Computed values

Task: estimate the r²SCAN result for the (11-1) surface plane of barium thiocyanate (Ba(SCN)2) in C2/c.
Answer: surface energy 0.2 J/m²

Q: What does r²SCAN give for the (012) surface of K2CuAsSe4 in Fddd (remark: perhaps lowered by a distortion)?
A: The surface energy is 0.2 J/m².

Task: estimate the r2SCAN+rVV10 result for a BaPd3Cu2(30-31) slab in P6/mmm.
Answer: surface energy 1.5 J/m²

Q: What does r²SCAN give for a Lu11Y12HfO26(O2)11(10-1) slab in P1?
A: The surface energy is 1.2 J/m².

Task: estimate the r²SCAN result for a Ba2Ir3O9(310) slab in I23.
Answer: surface energy 1.1 J/m²

Task: estimate the r2SCAN+rVV10 result for a CdAlAsSe(11-23) slab in R3m.
Answer: surface energy 0.3 J/m²

Task: estimate the r²SCAN result for the (001) surface plane of iron trialuminide (FeAl3) in P4_2/mnm (NSP calculation) (remark: may be polar).
Answer: surface energy 2.1 J/m²

Q: What does r²SCAN give for the (112) surface of ZnTaO3 in P-1?
A: The surface energy is 0.6 J/m².

Task: estimate the r2SCAN+rVV10 result for the (311) surface of In7AlSb8 in F-43m.
Answer: surface energy 0.7 J/m²

Q: What does r²SCAN give for the (001) surface of HfTi3Sb2 in I4mm?
A: The surface energy is 1.2 J/m².

Task: estimate the r²SCAN result for a Zr2NiGe2(10-1) slab in C2/m (NSP calculation).
Answer: surface energy 1.9 J/m²

Task: estimate the r²SCAN result for a Ba9Y2Si6O24(10-11) slab in R-3.
Answer: surface energy 0.9 J/m²